the aqueous conversion of [Zr(C2H3O2)2(OH)2(H2O)] (distorted pentagonal bipyramidal, singlet, ligand bound by 4 carboxyl O) to [Zr(C2H3O2)2(OH)2(H2O)2] (octahedral, singlet, ligand bound by 2 carboxyl O), balanced by liquid water; ligand, in any protonation state: acetate / ωB97M-V/SMD//B3LYP-D4 with no outer waters (remark: not checked against measurements) / change in standard Gibbs free energy at 25 °C 12.4 kJ/mol
aqueous conversion of [WO(OH)5]²⁻ (octahedral, doublet) to [WO2(OH)3]²⁻ (trigonal bipyramidal, doublet), balanced by liquid water / PBE0-D3(BJ)/SMD//B3LYP-D4 with no outer waters (remark: not checked against measurements) / change in standard Gibbs free energy at 25 °C 8.3 kJ/mol
the aqueous conversion of [SrCl(H2O)7]⁺ (square antiprismatic, singlet) to [SrCl(H2O)5]⁺ (octahedral, singlet), balanced by liquid water / r2SCAN-D4/SMD//B3LYP-D4 with no outer waters (remark: not checked against measurements) / change in standard Gibbs free energy at 25 °C 10.6 kJ/mol
aqueous conversion of [FeCl2(H2O)4] (octahedral, quintet) to [FeCl2(H2O)3] (trigonal bipyramidal, quintet), balanced by liquid water / LC-ωPBE-D3(BJ)/SMD//B3LYP-D4 with no outer waters (remark: not checked against measurements) / change in standard Gibbs free energy at 25 °C -14.9 kJ/mol
aqueous conversion of [Fe(C2H7NO)(H2O)4]²⁺ (octahedral, quintet, ligand bound by 1 alcohol OH and 1 amine N, protonated at coordinated alcohol O) to [Fe(C2H7NO)(H2O)5]²⁺ (octahedral, quintet, ligand bound by 1 amine N, protonated at alcohol O), balanced by liquid water; ligand, in any protonation state: ethanolamine / ωB97M-V/SMD//B3LYP-D4 with 12 explicit outer waters and a learned potential's vibrations (remark: not checked against measurements; unsure by about 10 kJ/mol) / change in standard Gibbs free energy at 25 °C 12.0 kJ/mol
the aqueous conversion of [Si(C6H4NO2)(OH)4]⁻ (octahedral, singlet, ligand bound by 1 carboxyl O and 1 ring N) to [SiO(C6H4NO2)(OH)2]⁻ (tetrahedral, singlet, ligand bound by 1 carboxyl O), balanced by liquid water; ligand, in any protonation state: picolinate / r2SCAN-D4/SMD//B3LYP-D4 with no outer waters (remark: not checked against measurements) / change in standard Gibbs free energy at 25 °C 6.4 kJ/mol
aqueous conversion of [Zn(OH)3(H2O)]⁻ (distorted tetrahedral, singlet) to [Zn(OH)3]⁻ (trigonal planar, singlet), balanced by liquid water / LC-ωPBE-D3(BJ)/SMD//B3LYP-D4 with no outer waters (remark: not checked against measurements) / change in standard Gibbs free energy at 25 °C 2.0 kJ/mol
aqueous conversion of [CoCl2(H2O)4] (octahedral, quartet) to [CoCl2(H2O)3] (trigonal bipyramidal, quartet), balanced by liquid water / PBE0-D3(BJ)/SMD//B3LYP-D4 with no outer waters (remark: not checked against measurements) / change in standard Gibbs free energy at 25 °C -7.5 kJ/mol
the aqueous conversion of [Cu(P2O7)(H2O)4]²⁻ (octahedral, doublet, ligand bound by 2 phosphoryl O) to [Cu(P2O7)(H2O)3]²⁻ (square pyramidal, doublet, ligand bound by 2 phosphoryl O), balanced by liquid water; ligand, in any protonation state: pyrophosphate / LC-ωPBE-D3(BJ)/SMD//B3LYP-D4 with no outer waters (remark: not checked against measurements) / change in standard Gibbs free energy at 25 °C 15.9 kJ/mol
the aqueous conversion of [Co(CH3O3S)(H2O)5]⁺ (octahedral, quartet, ligand bound by 1 sulfuryl O) to [Co(CH3O3S)(H2O)4]⁺ (octahedral, quartet, ligand bound by 2 sulfuryl O), balanced by liquid water; ligand, in any protonation state: methanesulfonate / ωB97M-V/SMD//B3LYP-D4 with no outer waters (remark: not checked against measurements) / change in standard Gibbs free energy at 25 °C 14.4 kJ/mol
the aqueous conversion of [Bi(HO2)2(H2O2)(OH)] (distorted seesaw, singlet, ligand bound by 2 O and 1 OH, protonated at O ×3 and coordinated O) to [Bi(HO2)3(H2O)2] (square pyramidal, singlet, ligand bound by 3 O, protonated at O ×3), balanced by liquid water; ligand, in any protonation state: peroxide / ωB97M-V/SMD//B3LYP-D4 with no outer waters (remark: not checked against measurements) / change in standard Gibbs free energy at 25 °C 14.4 kJ/mol
aqueous conversion of C6H8O7 (singlet, protonated at alcohol O and carboxyl O ×3) to C6H8O7 (singlet, closed by a hydrogen bond from an acidic OH to another of its oxygens, protonated at alcohol O and carboxyl O ×3), ligand, in any protonation state: citrate / ωB97M-V/SMD//B3LYP-D4 with 12 explicit outer waters and a learned potential's vibrations (remark: not checked against measurements; unsure by about 10 kJ/mol) / change in standard Gibbs free energy at 25 °C 3.0 kJ/mol
aqueous conversion of [Fe(C2H6O7P2)(OH)(H2O)3] (octahedral, sextet, ligand bound by 2 phosphoryl O, protonated at alcohol O and phosphoryl O ×2) to [Fe(C2H5O7P2)(H2O)4] (octahedral, sextet, ligand bound by 2 phosphoryl O, protonated at alcohol O and phosphoryl O), balanced by liquid water; ligand, in any protonation state: 1-hydroxyethane-1,1-diphosphonate / ωB97M-V/SMD//B3LYP-D4 with no outer waters (remark: not checked against measurements) / change in standard Gibbs free energy at 25 °C 11.1 kJ/mol
aqueous conversion of [Cu(C4H4O5)(H2O)5] (octahedral, doublet, ligand bound by 1 carboxyl O, protonated at alcohol O) to [Cu(C4H4O5)(H2O)3] (octahedral, doublet, ligand bound by 1 alcohol OH and 2 carboxyl O, protonated at coordinated alcohol O), balanced by liquid water; ligand, in any protonation state: L-malate / r2SCAN-D4/SMD//B3LYP-D4 with no outer waters (remark: not checked against measurements) / change in standard Gibbs free energy at 25 °C -13.5 kJ/mol
aqueous conversion of [Si(C2H3O2)2(OH)2] (tetrahedral, singlet, ligand bound by 2 carboxyl O) to [Si(C2H3O2)2(OH)2(H2O)] (trigonal bipyramidal, singlet, ligand bound by 2 carboxyl O), balanced by liquid water; ligand, in any protonation state: acetate / r2SCAN-D4/SMD//B3LYP-D4 with no outer waters (remark: not checked against measurements) / change in standard Gibbs free energy at 25 °C 8.0 kJ/mol
aqueous conversion of [Cu(NO2)(H2O)3] (tetrahedral, singlet, ligand bound by 1 N) to [Cu(NO2)(H2O)] (linear, singlet, ligand bound by 1 N), balanced by liquid water; ligand, in any protonation state: nitrite / ωB97M-V/SMD//B3LYP-D4 with 12 explicit outer waters and a learned potential's vibrations (remark: not checked against measurements; unsure by about 10 kJ/mol) / change in standard Gibbs free energy at 25 °C 16.0 kJ/mol
the aqueous conversion of [Ti(H2NSO3)(OH)3(H2O)2] (distorted octahedral, singlet, ligand bound by 1 amide N) to [Ti(H2NSO3)(OH)3(H2O)] (octahedral, singlet, ligand bound by 1 amide N and 1 sulfuryl O), balanced by liquid water; ligand, in any protonation state: sulfamate / PBE0-D3(BJ)/SMD//B3LYP-D4 with no outer waters (remark: not checked against measurements) / change in standard Gibbs free energy at 25 °C -7.5 kJ/mol
aqueous conversion of [Ru(C3H3O4)(H2O)4]²⁺ (octahedral, doublet, ligand bound by 2 carboxyl O, protonated at carboxyl O) to [Ru(C3H3O4)(H2O)5]²⁺ (octahedral, doublet, ligand bound by 1 carboxyl O, protonated at carboxyl O), balanced by liquid water; ligand, in any protonation state: malonate / r2SCAN-D4/SMD//B3LYP-D4 with no outer waters (remark: not checked against measurements) / change in standard Gibbs free energy at 25 °C 3.1 kJ/mol
aqueous conversion of [TiF2(OH)3(H2O)]⁻ (distorted octahedral, singlet) to [TiOF2(OH)]⁻ (tetrahedral, singlet), balanced by liquid water / LC-ωPBE-D3(BJ)/SMD//B3LYP-D4 with no outer waters (remark: not checked against measurements) / change in standard Gibbs free energy at 25 °C -28.9 kJ/mol
aqueous conversion of [Al(C6H4O2)(H2O)4]⁺ (octahedral, singlet, ligand bound by 2 phenolic O) to [Al(C6H5O2)(OH)(H2O)4]⁺ (octahedral, singlet, ligand bound by 1 phenolic O, protonated at phenolic O), balanced by liquid water; ligand, in any protonation state: catecholate / LC-ωPBE-D3(BJ)/SMD//B3LYP-D4 with no outer waters (remark: not checked against measurements) / change in standard Gibbs free energy at 25 °C 36.2 kJ/mol
aqueous conversion of [YF4(OH)(H2O)2]²⁻ (pentagonal bipyramidal, singlet) to [YF4(OH)(H2O)]²⁻ (octahedral, singlet), balanced by liquid water / LC-ωPBE-D3(BJ)/SMD//B3LYP-D4 with no outer waters (remark: not checked against measurements) / change in standard Gibbs free energy at 25 °C -21.0 kJ/mol
aqueous conversion of [MoF6(H2O)] (capped trigonal prismatic, singlet) to [MoF6] (octahedral, singlet), balanced by liquid water / PBE0-D3(BJ)/SMD//B3LYP-D4 with no outer waters (remark: not checked against measurements) / change in standard Gibbs free energy at 25 °C -6.2 kJ/mol
aqueous conversion of [Ce(C6H4O2)(OH)(H2O)4] (distorted pentagonal bipyramidal, doublet, ligand bound by 2 phenolic O) to [Ce(C6H4O2)(OH)(H2O)2] (trigonal bipyramidal, doublet, ligand bound by 2 phenolic O), balanced by liquid water; ligand, in any protonation state: catecholate / LC-ωPBE-D3(BJ)/SMD//B3LYP-D4 with no outer waters (remark: not checked against measurements) / change in standard Gibbs free energy at 25 °C -10.8 kJ/mol
aqueous conversion of [Mn(C2H3N3)(H2O)5]²⁺ (octahedral, sextet, ligand bound by 1 ring N, protonated at ring N) to [Mn(C2H3N3)(H2O)6]²⁺ (pentagonal bipyramidal, sextet, ligand bound by 1 ring N, protonated at ring N), balanced by liquid water; ligand, in any protonation state: 1,2,4-triazole / PBE0-D3(BJ)/SMD//B3LYP-D4 with no outer waters (remark: not checked against measurements) / change in standard Gibbs free energy at 25 °C 26.8 kJ/mol
the aqueous conversion of [MoO2(H3SiO4)(OH)(H2O)2] (distorted octahedral, singlet, ligand bound by 1 O, protonated at O ×3) to [MoO2(H3SiO4)(OH)(H2O)] (trigonal bipyramidal, singlet, ligand bound by 1 O, protonated at O ×3), balanced by liquid water; ligand, in any protonation state: silicate / r2SCAN-D4/SMD//B3LYP-D4 with no outer waters (remark: not checked against measurements) / change in standard Gibbs free energy at 25 °C -1.8 kJ/mol
aqueous conversion of [CoCl(OH)(H2O)3] (trigonal bipyramidal, quartet) to [CoCl(OH)(H2O)4] (octahedral, quartet), balanced by liquid water / r2SCAN-D4/SMD//B3LYP-D4 with no outer waters (remark: not checked against measurements) / change in standard Gibbs free energy at 25 °C 8.6 kJ/mol
aqueous conversion of [Ga(NH3)2(OH)(H2O)3]²⁺ (octahedral, singlet) to [Ga(NH3)2(OH)(H2O)2]²⁺ (trigonal bipyramidal, singlet), balanced by liquid water / PBE0-D3(BJ)/SMD//B3LYP-D4 with no outer waters (remark: not checked against measurements) / change in standard Gibbs free energy at 25 °C -2.8 kJ/mol
the aqueous conversion of [Zr(C3H3O4)(OH)(H2O)5]²⁺ (dodecahedral, singlet, ligand bound by 2 carboxyl O, protonated at carboxyl O) to [Zr(C3H3O4)(OH)(H2O)4]²⁺ (pentagonal bipyramidal, singlet, ligand bound by 2 carboxyl O, protonated at carboxyl O), balanced by liquid water; ligand, in any protonation state: malonate / LC-ωPBE-D3(BJ)/SMD//B3LYP-D4 with no outer waters (remark: not checked against measurements) / change in standard Gibbs free energy at 25 °C -10.9 kJ/mol
aqueous conversion of [Sn(C2O4)(H2O)2] (distorted seesaw, singlet, ligand bound by 2 carboxyl O) to [Sn(C2O4)(H2O)3] (square pyramidal, singlet, ligand bound by 2 carboxyl O), balanced by liquid water; ligand, in any protonation state: oxalate / r2SCAN-D4/SMD//B3LYP-D4 with no outer waters (remark: not checked against measurements) / change in standard Gibbs free energy at 25 °C 4.8 kJ/mol
aqueous conversion of [Ce(NH3)(H2O)8]⁴⁺ (tricapped trigonal prismatic, singlet) to [Ce(NH3)(H2O)7]⁴⁺ (square antiprismatic, singlet), balanced by liquid water / LC-ωPBE-D3(BJ)/SMD//B3LYP-D4 with no outer waters (remark: not checked against measurements) / change in standard Gibbs free energy at 25 °C -2.6 kJ/mol
aqueous conversion of [TiCl(OH)4]⁻ (trigonal bipyramidal, singlet) to [TiOCl(OH)2(H2O)2]⁻ (octahedral, singlet), balanced by liquid water / ωB97M-V/SMD//B3LYP-D4 with no outer waters (remark: not checked against measurements) / change in standard Gibbs free energy at 25 °C 20.4 kJ/mol
aqueous conversion of [Fe(NH3)6]²⁺ (octahedral, quintet) to [Fe(NH3)6]²⁺ (octahedral, singlet) / LC-ωPBE-D3(BJ)/SMD//B3LYP-D4 with no outer waters (remark: not checked against measurements) / change in standard Gibbs free energy at 25 °C 54.5 kJ/mol